[r²SCAN+rVV10] tetragonal CaCu4P2 in P42/mnm: mean atomic volume = 14.0 Å³/atom
[HSE] cubic LaAlO3: calculated minimum vertical gap between the valence and conduction bands = 5.03 eV, calculated band gap with SOC = 4.87 eV, theoretical density = 6.59 g/cm^3, E_hull (compound itself excluded from the hull) = -40 meV/atom; vs measured: LaAlO3 (perovskite): band gap = 5.6 eV (d-state bandgap); LaAlO3 (perovskite, R-3c): band gap = 5.6 eV, density = 6.532 g/cm³ (from unit-cell volume)
[r²SCAN] HfAl8C7 in R-3m: theoretical density = 4.29 g/cm^3, E_hull (compound itself excluded from the hull) = 9 meV/atom, cohesive energy of the solid = 5.85 eV atom⁻¹
[r²SCAN] Cu2ZnSnSe2S2 in Fmm2: calculated minimum vertical gap between the valence and conduction bands = 0.14 eV
[r²SCAN] orthorhombic Si2BP in Pna21: theoretical density = 2.68 g/cm^3, cohesive energy of the solid = 4.93 eV atom⁻¹
[r²SCAN] hexagonal SrNi3B in P6/mmm: mean atomic volume = 15.9 Å³/atom
[r²SCAN] monoclinic ZnGeAsP in Cc: theoretical density = 4.78 g/cm^3, E_hull (compound itself excluded from the hull) = 3 meV/atom, cohesive energy of the solid = 3.15 eV atom⁻¹
[r²SCAN+rVV10] tetragonal Ba8As5Cl in I-4: incompressibility = 32 GPa
[r²SCAN+rVV10] tetragonal AgZn2BO4 in I-42m: G-modulus = 47 GPa, E-modulus = 130 GPa
[GGA-PBEsol] orthorhombic Hf3BN2 in Immm: G-modulus = 177 GPa, E-modulus = 427 GPa
[RPBE] (100)-oriented cubic Mo3Ru surface in Pm-3n: hydrogen adsorption energy calculated with the RPBE functional = -0.65 eV, OH adsorption energy (RPBE) = -1.274 eV, DFT-RPBE adsorption energy of atomic hydrogen minus that of OH = 0.63 eV
[HSE] Ba3Ga3Ge2TaO14 in P321: formation enthalpy = -2.46 eV atom⁻¹